Computed values

Calculations on (1,3-cyclohexadiene)(p-cymene)ruthenium adsorbed on a full inhibitor layer of (dimethylamino)trimethylsilane (bound by SiMe3(NMe2) + H* → SiC3H9* + C2H7N; 2.8 per nm²) on amorphous SiO2 with 4.1 OH/nm² (A = 1.45 nm², P = 10 Pa) with transition-state theory on HSE06-D3(BJ)//r2SCAN+rVV10 (remark: not checked against measurements; one patch of a glass that a learned potential made; the slab has a lower form; with estimated vibrations) yield a log10 of the equilibrium site occupancy (fraction of sites) by the intact molecule at 250 °C, neglecting reactions of -8.9.
With transition-state theory on ωB97M-V//r2SCAN+rVV10, we obtain for benzenethiol adsorbed on amorphous HfO2 with 6.7 OH/nm² (A = 1.19 nm², P = 10 Pa) (remark: not checked against measurements; one patch of a glass that a learned potential made) a log10 of the equilibrium site occupancy (fraction of sites) by the intact molecule at 250 °C, neglecting reactions of -3.8.
With transition-state theory on r2SCAN+rVV10, we obtain for isopropanol adsorbed on clean (110) surface of tungsten (A = 1.13 nm², P = 10 Pa) a log10 of the equilibrium site occupancy (fraction of sites) by the intact molecule at 250 °C, neglecting reactions of -1.1.
With transition-state theory on HSE06-D3(BJ)//r2SCAN+rVV10, we obtain for MoO2Cl2 adsorbed on a full inhibitor layer of butylphosphonic acid (bound by BuPO3H2 + OH* → PC4H10O3* + H2O; 5.4 per nm²) on amorphous Al2O3 with 7.2 OH/nm² (A = 1.11 nm², P = 10 Pa) (remark: not checked against measurements; one patch of a glass that a learned potential made; the reference layer relaxed to a lower form; the slab has a lower form; with estimated vibrations) a log10 of the equilibrium site occupancy (fraction of sites) by the intact molecule at 400 °C, neglecting reactions of -9.9.
With transition-state theory on r2SCAN+rVV10, we obtain for (cyclopentadienyl)tris(dimethylamido)hafnium adsorbed on a full inhibitor layer of diethyl sulfide (bound by Et2S → C2H5S* + C2H5*; 2.5 per nm²), less one molecule per cell, on bare Ru(0001) (1.57 nm² cell, gas at 10 Pa) (remark: not checked against measurements; with estimated vibrations) a log10 of the equilibrium site occupancy (fraction of sites) by the intact molecule at 250 °C, neglecting reactions of -1.6.
Calculations on tricarbonyl(2,3-dimethylbutadiene)ruthenium adsorbed on a full inhibitor layer of acetylacetone (enol) (bound by Hacac → C5H7O2* + ½ H2; 2.7 per nm²), less one molecule per cell, on clean (111) surface of copper (A = 1.48 nm², P = 10 Pa) with transition-state theory on optB88-vdW//r2SCAN+rVV10 (remark: not checked against measurements; the inhibitors move aside, over an unknown barrier; with estimated vibrations) yield a log10 of the equilibrium site occupancy (fraction of sites) by the intact molecule at 250 °C, neglecting reactions of -4.3.
With transition-state theory on r2SCAN+rVV10, we obtain for MoO2Cl2 adsorbed on a full inhibitor layer of aniline (bound by aniline → C6H6N* + ½ H2; 2.6 per nm²), less one molecule per cell, on clean (110) surface of molybdenum (A = 1.54 nm², P = 10 Pa) (remark: not checked against measurements; with estimated vibrations) a log10 of the equilibrium site occupancy (fraction of sites) by the intact molecule at 400 °C, neglecting reactions of 0.0.
Calculations on pyrrole adsorbed on a-Si3N4 surface bearing 4.3 NH2 groups and 4.3 NH groups per nm² (A = 1.16 nm², P = 10 Pa) with transition-state theory on r2SCAN+rVV10 (remark: not checked against measurements; one patch of a glass that a learned potential made; the slab has a lower form) yield a log10 of the equilibrium site occupancy (fraction of sites) by the intact molecule at 250 °C, neglecting reactions of -5.1.
With transition-state theory on optB88-vdW//r2SCAN+rVV10, we obtain for MoF6 adsorbed on a full inhibitor layer of butanethiol (bound by BuSH → C4H9S* + ½ H2; 5.6 per nm²) on TiN(100) (clean surface) (A = 1.78 nm², P = 10 Pa) (remark: not checked against measurements; its electronic state is in doubt; the adsorbed precursor is ionized, so this holds only at about one per cell; the reference layer relaxed to a lower form; with estimated vibrations) a log10 of the equilibrium site occupancy (fraction of sites) by the intact molecule at 400 °C, neglecting reactions of -5.4.
Calculations on HfCl4 adsorbed on a full inhibitor layer of aniline (bound by aniline + OH* → C6H6N* + H2O; 3.9 per nm²), less one molecule per cell, on amorphous Ta2O5 with 4.7 OH/nm² (A = 1.27 nm², P = 10 Pa) with transition-state theory on ωB97M-V//r2SCAN+rVV10 (remark: not checked against measurements; one patch of a glass that a learned potential made; the slab has a lower form; with estimated vibrations) yield a log10 of the equilibrium site occupancy (fraction of sites) by the intact molecule at 250 °C, neglecting reactions of -1.1.
With transition-state theory on rev-vdW-DF2//r2SCAN+rVV10, we obtain for MoO2Cl2 adsorbed on a full inhibitor layer of 3-hexyne (bound by hexyne → C6H9* + ½ H2; 3.4 per nm²), less one molecule per cell, on clean (0001) surface of cobalt (A = 1.47 nm², P = 10 Pa) (remark: not checked against measurements; the reference layer relaxed to a lower form; with estimated vibrations) a log10 of the equilibrium site occupancy (fraction of sites) by the intact molecule at 400 °C, neglecting reactions of 0.0.